Simulation summary

Calculations on T2-Al₂MgC₂ (P-3m1) (+1.6% biaxial strain in the (11-20) plane) with SCAN yield a calculated lowest direct bandgap of 3.271 eV.